DFT results

1. Mg2GeO4 (space group I-42d): r2SCAN density 3.635 g/cm³, mean distance to the nearest neighbour 1.818 Å, lattice constant a 7.095 Å, lattice constant c 6.724 Å, mean distance from Ge to its 4 nearest neighbours 1.759 Å [experimental value: Mg2GeO4 (olivine, Pnma): density = 4.04 g/cm³]
2. rhombohedral CaZn₃Se₄ (space group No. 160): HSE06 density 4.442 g/cm³, mean distance to the nearest neighbour 2.502 Å, lattice constant a 4.134 Å, lattice constant c 41.83 Å, mean distance from the Ca site to its 4 nearest neighbours 2.764 Å
3. tetragonal TiRhAg₂ (space group No. 139): r2SCAN density 9.726 g/cm³, mean distance to the nearest neighbour 2.649 Å, lattice constant a 3.747 Å, lattice constant c 8.914 Å, mean distance from the Ag site to its 12 nearest neighbours 2.824 Å
4. Sc2GaC (space group P63/mmc): r2SCAN density 4.131 g/cm³, mean distance to the nearest neighbour 2.474 Å, lattice constant a 3.296 Å, lattice constant c 14.67 Å, mean distance from the Sc site to its 3 nearest neighbours 2.270 Å
5. tetragonal RuRh₄Co₅ (space group No. 123): r2SCAN density 10.32 g/cm³, mean distance to the nearest neighbour 2.557 Å, lattice constant a 2.962 Å, lattice constant c 14.81 Å, mean distance from the Co site to its first shell of neighbours 2.656 Å
6. orthorhombic K₂PdSe₂ (space group No. 71): r2SCAN density 4.197 g/cm³, mean distance to the nearest neighbour 2.845 Å, lattice constant a 3.770 Å, lattice constant b 7.428 Å, lattice constant c 9.680 Å, mean distance from the K site to its 17 nearest neighbours 3.772 Å
7. rhombohedral Ge₃Sn₁₁ (space group No. 160): r2SCAN density 5.547 g/cm³, mean distance to the nearest neighbour 2.724 Å, lattice constant a 4.517 Å, lattice constant c 77.44 Å, mean distance from the Sn site to its 4 nearest neighbours 2.783 Å
8. tetragonal CsAgCaTe₂ (space group No. 119): r2SCAN density 4.734 g/cm³, mean distance to the nearest neighbour 3.212 Å, lattice constant a 4.831 Å, lattice constant c 16.11 Å, mean distance from the Ca site to its 8 nearest neighbours 3.203 Å
9. rhombohedral ZnTe (space group No. 160): r2SCAN density 5.604 g/cm³, mean distance to the nearest neighbour 2.647 Å, lattice constant a 4.316 Å, lattice constant c 53.18 Å, mean distance from the Te site to its 4 nearest neighbours 2.648 Å [experimental value: ZnTe (sphalerite type, F-43m): density = 5.641 g/cm³ (298 K, X-ray diffraction)]
10. trigonal Mg₂Be₄S₃Se₃ (space group No. 156): r2SCAN density 3.121 g/cm³, mean distance to the nearest neighbour 2.190 Å, lattice constant a 3.721 Å, lattice constant c 18.53 Å, mean distance from the Mg site to its 4 nearest neighbours 2.419 Å
11. Sr2Nb2O7 (space group C2/m): PBEsol density 4.055 g/cm³, mean distance to the nearest neighbour 1.962 Å, lattice constant a 6.881 Å, lattice constant b 10.27 Å, lattice constant c 5.610 Å, β of the conventional cell 102.1 ° [experimental value: Sr2Nb2O7 (Cmc21): density = 5.1 g/cm³ (X-ray density)]
12. CaCu4Cd (space group F-43m): r2SCAN density 7.313 g/cm³, mean distance to the nearest neighbour 2.672 Å, lattice constant a 7.175 Å, mean distance from the Cd site to its 16 nearest neighbours 3.006 Å
13. orthorhombic B₄NAs₃ (space group No. 25): r2SCAN density 5.049 g/cm³, mean distance to the nearest neighbour 1.831 Å, lattice constant a 3.217 Å, lattice constant b 6.435 Å, lattice constant c 4.480 Å, mean distance from the B site to its first shell of neighbours 1.865 Å
14. tetragonal ZrRuAuZn (space group No. 119): r2SCAN density 11.58 g/cm³, mean distance to the nearest neighbour 2.809 Å, lattice constant a 4.150 Å, lattice constant c 7.571 Å, mean distance from the Ru site to its 12 nearest neighbours 2.851 Å
15. monoclinic GeSn₂Te₂Se (space group No. 5): r2SCAN density 5.964 g/cm³, mean distance to the nearest neighbour 2.830 Å, lattice constant a 7.481 Å, lattice constant b 13.67 Å, lattice constant c 7.505 Å, β of the conventional cell 110.7 °
16. tetragonal LaGa₄ (space group No. 139): r2SCAN density 6.788 g/cm³, mean distance to the nearest neighbour 2.700 Å, lattice constant a 4.505 Å, lattice constant c 10.07 Å, mean distance from the La site to its 16 nearest neighbours 3.397 Å